Simulation summary

At the r2SCAN level, BaZnSnF₆ in P3 shows a dE_g/dP of -9.7 meV/GPa, a calculated volume deformation potential of the band gap aV of 0.46 eV, a calculated volume deformation potential of the minimum direct band gap of -0.37 eV and a K of 47.5 GPa.
At the r2SCAN+U level, Ca₂NiRuO₆ in C2/m shows a plasma frequency of 1.24 eV, a vF,rms of 1.11 ×10⁵ m/s, a ρλ of 39.7 ×10⁻¹⁶ Ω m², a ħω_p,min of 1.11 eV, a largest principal plasma frequency of 1.32 eV and a resistivity × MFP along the best axis of 35.7 ×10⁻¹⁶ Ω m².